At the r2SCAN+rVV10 level, a short-circuited Pt(110)/HfO2(001)/Pt(110) capacitor with a monoclinic (P21/c) film (8 cation planes thick, clamped to the polar phase's lattice, twofold axis a along the polar phase's long axis, fcc Pt strained to fit the film, abrupt single-domain model, at the narrower of its two interfaces) (remark: not checked against measurements; the electrode is strained by up to 6.2%; an electrode reconstructed) shows an areal density of contacts between oxygen in the film and platinum in the electrode of 7.6 per nm², a shortest O(film)–Pt(electrode) distance of 2.06 Å, an average O(film)–Pt(electrode) contact distance of 2.13 Å, an areal density of contacts between hafnium in the film and platinum in the electrode of 19.1 per nm², a shortest Hf(film)–Pt(electrode) distance of 2.66 Å and an average Hf(film)–Pt(electrode) contact distance of 3.19 Å.